{"compound": "Mg1 Te3 Zn2", "space_group": "Cc, No. 9", "method": "r2SCAN with spin-orbit coupling", "Rashba contribution to the spin texture at the conduction band edge (r2SCAN) [%]": 0.00, "ΔE_valley (VBM, r2SCAN) [meV]": 0.000}
{"compound": "YBi16Sc15O48", "space_group": "R3", "method": "r2SCAN with spin-orbit coupling", "Rashba contribution to the spin texture at the conduction band edge (r2SCAN) [%]": 48, "proportion of conduction band edge spin polarization along one axis, r2SCAN meta-GGA [%]": 35, "overall weight of one spin axis in the CB-edge spin texture with the r2SCAN meta-GGA [%]": 35, "ΔE_valley (VBM, r2SCAN) [meV]": 0.000}
{"compound": "Mg4CdTe5", "space_group": "P3m1", "method": "r2SCAN with spin-orbit coupling", "Rashba contribution to the spin texture at the conduction band edge (r2SCAN) [%]": 100, "proportion of conduction band edge spin polarization along one axis, r2SCAN meta-GGA [%]": 50, "overall weight of one spin axis in the CB-edge spin texture with the r2SCAN meta-GGA [%]": 50, "ΔE_valley (VBM, r2SCAN) [meV]": 0.000}
{"compound": "Bi2 Ca1 Mg2", "space_group": "P-3m1, No. 164", "method": "r2SCAN with spin-orbit coupling", "Rashba contribution to the spin texture at the conduction band edge (r2SCAN) [%]": 0.00, "ΔE_valley (VBM, r2SCAN) [meV]": 0.000}
{"compound": "Bi28Mo2O47", "space_group": "P1", "method": "r2SCAN with spin-orbit coupling", "Rashba contribution to the spin texture at the conduction band edge (r2SCAN) [%]": 30, "proportion of conduction band edge spin polarization along one axis, r2SCAN meta-GGA [%]": 99, "overall weight of one spin axis in the CB-edge spin texture with the r2SCAN meta-GGA [%]": 83, "ΔE_valley (VBM, r2SCAN) [meV]": 0.000}
{"compound": "monoclinic tungstic oxide", "space_group": "P21/c, No. 14", "method": "r2SCAN with spin-orbit coupling", "Rashba contribution to the spin texture at the conduction band edge (r2SCAN) [%]": 0.00, "ΔE_valley (VBM, r2SCAN) [meV]": 0.000}
{"compound": "LiNbO3-type zinc tin trioxide", "space_group": "R3c, No. 161", "method": "r2SCAN with spin-orbit coupling", "Rashba contribution to the spin texture at the conduction band edge (r2SCAN) [%]": 0.00, "ΔE_valley (VBM, r2SCAN) [meV]": 0.000}